Calculated properties

When a surface Hf atom (bonded to 3 O and 4 F, and to O of the adsorbate; 2.1 Å below the adsorbate-free surface's top heavy atom) beside intact adsorbed MoO2Cl2 on fluorinated (1̄11) face of monoclinic-phase HfO₂ carrying 18.3 fluorine atoms per square nanometer (surface coverage 0.76 nm⁻²) is calculated with r2SCAN ΔSCF on r2SCAN+rVV10 geometries (remark: its lab check passed, but had no case like this; the surface is metastable, as it has a lower form; a bond of the surface opens; less sure for a transition metal in a compound), the ΔE_B(Hf 4f7/2) relative to the substrate line is 0.92 eV, the initial-state contribution to the Hf 4f7/2 core-level shift relative to the substrate peak is 0.74 eV and the final-state (screening) contribution to the Hf 4f7/2 binding energy shift from the substrate line is 0.18 eV.